Formula; Functional; Remark; Result
NaCl(100) covered by RbF(100); r²SCAN+rVV10 with HSE06 band edges; -; "valence band step from NaCl to RbF -1.56 eV; conduction band step from NaCl to RbF -0.501 eV"
Tl2PtCl6(100) covered by Sr3SiO5(100); r²SCAN+rVV10 with HSE06 band edges; -; "valence band step from Tl2PtCl6 to Sr3SiO5 1.47 eV; conduction band step from Tl2PtCl6 to Sr3SiO5 4.52 eV"
TaON(111) covered by BiCuS2(001); r²SCAN+rVV10 with HSE06 band edges; -; "valence band step from TaON to BiCuS2 1.30 eV; conduction band step from TaON to BiCuS2 -0.579 eV"
GeSb2Te4(0001) covered by tetragonal ZrO2(101); r²SCAN+rVV10 with HSE06 band edges; -; "valence band step from GeSb2Te4 to ZrO2 -3.39 eV; conduction band step from GeSb2Te4 to ZrO2 2.07 eV"
As2Se3(010) covered by Li3TaO4(001); r²SCAN+rVV10 with HSE06 band edges; -; "valence band step from As2Se3 to Li3TaO4 -1.93 eV; conduction band step from As2Se3 to Li3TaO4 2.27 eV"
cubic GeTe(111) covered by SnSb2Te4(0001); r²SCAN+rVV10 with HSE06 band edges; -; "valence band step from GeTe to SnSb2Te4 -0.336 eV; conduction band step from GeTe to SnSb2Te4 -0.399 eV"
R-3m CaCN2(11-20) on I-42d ZnGeP2(101), fit 3; r²SCAN+rVV10 with HSE06 band edges; -; "valence band step from ZnGeP2 to CaCN2 -1.33 eV; conduction band step from ZnGeP2 to CaCN2 1.66 eV"
CuScO2(11-20) covered by BaSb2O6(10-12); r²SCAN+rVV10 with HSE06 band edges; -; "valence band step from CuScO2 to BaSb2O6 -3.09 eV; conduction band step from CuScO2 to BaSb2O6 -1.88 eV"
InP(110) covered by RbDyS2(10-14); r²SCAN+rVV10 with HSE06 band edges; 4f levels left out; "valence band step from InP to RbDyS2 -0.937 eV; conduction band step from InP to RbDyS2 0.821 eV"
InP(111)B covered by rhombohedral InSe(0001); r²SCAN+rVV10 with HSE06 band edges; -; "valence band step from InP to InSe 0.462 eV; conduction band step from InP to InSe 0.204 eV"
NaTmS2(10-14) covered by LaLuO3(100); r²SCAN+rVV10 with HSE06 band edges; 4f levels left out; "valence band step from NaTmS2 to LaLuO3 -1.40 eV; conduction band step from NaTmS2 to LaLuO3 1.99 eV"
GaAs(110) covered by ZnAl2O4(110); r²SCAN+rVV10 with HSE06 band edges; -; "valence band step from GaAs to ZnAl2O4 -3.46 eV; conduction band step from GaAs to ZnAl2O4 1.27 eV"
P42/mnm SnO2(100) on Pm-3m Ca3SnO(100); r²SCAN+rVV10 with HSE06 band edges; -; "valence band step from Ca3SnO to SnO2 -4.19 eV; conduction band step from Ca3SnO to SnO2 -1.58 eV"
NiTiO3(0001) covered by GeF2(101); r²SCAN+rVV10 with HSE06 band edges; -; "valence band step from NiTiO3 to GeF2 0.632 eV; conduction band step from NiTiO3 to GeF2 1.61 eV"
P42/m La2Pd2O5(110) on P63/mmc MoS2(0001), fit 2; r²SCAN+rVV10 with HSE06 band edges; -; "valence band step from MoS2 to La2Pd2O5 -0.237 eV; conduction band step from MoS2 to La2Pd2O5 1.18 eV"
hexagonal BN(0001) covered by Y6WO12(10-11); r²SCAN+rVV10 with HSE06 band edges; -; "valence band step from BN to Y6WO12 -0.237 eV; conduction band step from BN to Y6WO12 -1.34 eV"
Sr3V2O8(0001) covered by FeP2(001), fit 2; r²SCAN+rVV10 with HSE06 band edges; -; "valence band step from Sr3V2O8 to FeP2 2.38 eV; conduction band step from Sr3V2O8 to FeP2 -1.24 eV"
Cu3AsS4(110) covered by RbLuS2(10-11); r²SCAN+rVV10 with HSE06 band edges; -; "valence band step from Cu3AsS4 to RbLuS2 -0.690 eV; conduction band step from Cu3AsS4 to RbLuS2 1.57 eV"
La2Zr2O7(110) covered by AgGaTe2(110); r²SCAN+rVV10 with HSE06 band edges; -; "valence band step from La2Zr2O7 to AgGaTe2 2.61 eV; conduction band step from La2Zr2O7 to AgGaTe2 -1.88 eV"
Cu2ZnSnS4(001) covered by TmN(100); r²SCAN+rVV10 with HSE06 band edges; 4f levels left out; "valence band step from Cu2ZnSnS4 to TmN 0.0650 eV; conduction band step from Cu2ZnSnS4 to TmN -0.329 eV"
FeP2(010) covered by NdGaO3(110); r²SCAN+rVV10 with HSE06 band edges; 4f levels left out; "valence band step from FeP2 to NdGaO3 -2.23 eV; conduction band step from FeP2 to NdGaO3 1.83 eV"
Li3Sb(100) covered by PrNbO4(110); r²SCAN+rVV10 with HSE06 band edges; 4f levels left out; "valence band step from Li3Sb to PrNbO4 -4.35 eV; conduction band step from Li3Sb to PrNbO4 -0.145 eV"
hexagonal CdSe(10-10) covered by Ba2OTe(001); r²SCAN+rVV10 with HSE06 band edges; -; "valence band step from CdSe to Ba2OTe 0.304 eV; conduction band step from CdSe to Ba2OTe 1.26 eV"
MnTiO3(10-14) covered by InTaO4(110); r²SCAN+rVV10 with HSE06 band edges; -; "valence band step from MnTiO3 to InTaO4 -1.23 eV; conduction band step from MnTiO3 to InTaO4 0.772 eV"
Cs2P3(111) covered by CdZnTe2(100) [zincblende (110)]; r²SCAN+rVV10 with HSE06 band edges; -; "valence band step from Cs2P3 to CdZnTe2 -0.562 eV; conduction band step from Cs2P3 to CdZnTe2 -0.421 eV"
As2Te3(100) covered by hexagonal GaN(10-10); r²SCAN+rVV10 with HSE06 band edges; -; "valence band step from As2Te3 to GaN -0.878 eV; conduction band step from As2Te3 to GaN 1.66 eV"
P-6m2 GaSe(0001) on P63/mmc InGaO3(0001); r²SCAN+rVV10 with HSE06 band edges; -; "valence band step from InGaO3 to GaSe 2.24 eV; conduction band step from InGaO3 to GaSe 0.725 eV"
AlF3(0001) covered by Cr2O3(0001), fit 2; r²SCAN+rVV10 with HSE06 band edges; -; "valence band step from AlF3 to Cr2O3 5.06 eV; conduction band step from AlF3 to Cr2O3 -1.14 eV"
Pm-3m K3AuO(110) on Cc Cu2SnS3(010); r²SCAN+rVV10 with HSE06 band edges; -; "valence band step from Cu2SnS3 to K3AuO -0.0756 eV; conduction band step from Cu2SnS3 to K3AuO 0.729 eV"
MoSe2(0001) covered by Bi2MoO6(100); r²SCAN+rVV10 with HSE06 band edges; -; "valence band step from MoSe2 to Bi2MoO6 -1.65 eV; conduction band step from MoSe2 to Bi2MoO6 -0.00981 eV"
Mg2GeO4(110) covered by GdScO3(001); r²SCAN+rVV10 with HSE06 band edges; 4f levels left out; "valence band step from Mg2GeO4 to GdScO3 0.855 eV; conduction band step from Mg2GeO4 to GdScO3 1.89 eV"
Pm-3m TlBr(110) on Fm-3m CeO2(110), fit 2; r²SCAN+rVV10 with HSE06 band edges; -; "valence band step from CeO2 to TlBr 1.63 eV; conduction band step from CeO2 to TlBr 0.00297 eV"